RbThSe2F (space group P21/m) by r2SCAN+rVV10 → density of states effective mass for electrons 2.7 mₑ, effective conduction band density of states (300 K) 1.1e+20 per cm³, energy separation to the next conduction band 0.24 eV, hole mass 4.6 mₑ, mh* (DOS) 9.6 mₑ, effective density of states in the valence band at 300 K 7.5e+20 per cm³
Ba₃ZnO₄ (space group R3̄c) by r2SCAN meta-GGA → density of states effective mass for electrons 1.6 mₑ, effective conduction band density of states (300 K) 5.1e+19 per cm³, energy separation to the next conduction band 0.54 eV, hole mass 1.7 mₑ, mh* (DOS) 3.8 mₑ, effective density of states in the valence band at 300 K 1.9e+20 per cm³
Th₂H₂TeS₂ (space group R3̄m) by r2SCAN+rVV10 → density of states effective mass for electrons 5.8 mₑ, effective conduction band density of states (300 K) 3.5e+20 per cm³, energy separation to the next conduction band 0.00 eV, hole mass 1.2 mₑ, mh* (DOS) 4.2 mₑ, effective density of states in the valence band at 300 K 2.1e+20 per cm³
Ba₄GeN₄ (space group P1̄) by r2SCAN meta-GGA → density of states effective mass for electrons 1.5 mₑ, effective conduction band density of states (300 K) 4.6e+19 per cm³, energy separation to the next conduction band 0.09 eV, hole mass 2.8 mₑ, mh* (DOS) 4.8 mₑ, effective density of states in the valence band at 300 K 2.6e+20 per cm³
Ba2VO3F (space group Pmmn) by r2SCAN+U → density of states effective mass for electrons 7.6 mₑ, effective conduction band density of states (300 K) 5.3e+20 per cm³, energy offset of the next same-spin conduction band 0.00 eV, hole mass 3.9 mₑ, mh* (DOS) 6.5 mₑ, effective density of states in the valence band at 300 K 4.2e+20 per cm³
Fr₂MnCl₄ (space group I4/mmm) by r2SCAN+U+rVV10 → density of states effective mass for electrons 0.38 mₑ, effective conduction band density of states (300 K) 5.8e+18 per cm³, energy offset of the next same-spin conduction band 0.22 eV, hole mass 10 mₑ, mh* (DOS) 8.3 mₑ, effective density of states in the valence band at 300 K 6e+20 per cm³
MgV₅O₁₀ (space group P1) by r2SCAN+U → density of states effective mass for electrons 4.1 mₑ, effective conduction band density of states (300 K) 2e+20 per cm³, energy offset of the next same-spin conduction band 0.17 eV, energy separation to the opposite-spin conduction band minimum 0.80 eV, hole mass 2.3 mₑ, mh* (DOS) 2.8 mₑ
Ag₃TcBr₇ (space group Cm) by r2SCAN+rVV10 → density of states effective mass for electrons 7.7 mₑ, effective conduction band density of states (300 K) 5.4e+20 per cm³, energy offset of the next same-spin conduction band 0.01 eV, hole mass 2.1 mₑ, mh* (DOS) 4.7 mₑ, effective density of states in the valence band at 300 K 2.5e+20 per cm³